DFT results

monoclinic Na4ZnMnO6 [C2, no. 5] | r2SCAN+U | Nv at 300 K: 1.7e+20 cm⁻³ | splitting between the top valence band and the next same-spin band: 0.02 eV | energy separation between the spin-up and spin-down valence-band maxima: 0.31 eV
rhombohedral Tl2NiMn2O6 [R-3, no. 148] | r2SCAN+U+rVV10 | Nv at 300 K: 3.4e+18 cm⁻³ | splitting between the top valence band and the next same-spin band: 0.62 eV | energy separation between the spin-up and spin-down valence-band maxima: 0.08 eV
triclinic Li2CaNpCl8 [P-1, no. 2] | r2SCAN+rVV10 | Nv at 300 K: 6.8e+20 cm⁻³ | splitting between the top valence band and the next same-spin band: 0.04 eV | energy separation between the spin-up and spin-down valence-band maxima: 0.70 eV
orthorhombic MgCrF5 [P2_12_12_1, no. 19] | r2SCAN+U | Nv at 300 K: 2.3e+21 cm⁻³ | splitting between the top valence band and the next same-spin band: 0.00 eV | energy separation between the spin-up and spin-down valence-band maxima: 1.97 eV